DFT results

At the HISS level, Ag at an interstitial site in α-quartz SiO2 in P3221 (total spin moment of 1 μB in the 0 charge state and 0 μB in the -1 charge state, with a metastable structure in the 0 charge state) (remark: one charge is never the lowest (negative U)) shows a generalised configuration coordinate offset ΔQ between the 0 and -1 charge states of 2.56 amu^½ Å and a largest atomic displacement between the 0 and -1 charge states of 0.17 angstrom. At the r²SCAN level, substitutional Re on the Si site in beta-Si3N4 in P63/m (total spin moment of 0 μB in the -3 charge state and 1 μB in the -4 charge state) (remark: one charge is never the lowest (negative U); an unsure charge correction) shows a generalised configuration coordinate offset ΔQ between the -3 and -4 charge states of 3.08 amu^½ Å and a largest atomic displacement between the -3 and -4 charge states of 0.43 angstrom. According to HISS, substitutional Cr on the Hf site in m-HfO2 (total spin moment of 2 μB in the +2 charge state and 1 μB in the +1 charge state) (remark: the same atoms are lower as another defect) has a generalised configuration coordinate offset ΔQ between the +2 and +1 charge states of 3.84 amu^½ Å and a largest atomic displacement between the +2 and +1 charge states of 0.27 angstrom. At the DD-r2SCAN level, Ta at an interstitial site in Si (total spin moment of 1 μB in the 0 charge state and 0 μB in the -1 charge state) shows a generalised configuration coordinate offset ΔQ between the 0 and -1 charge states of 0.99 amu^½ Å and a largest atomic displacement between the 0 and -1 charge states of 0.06 angstrom.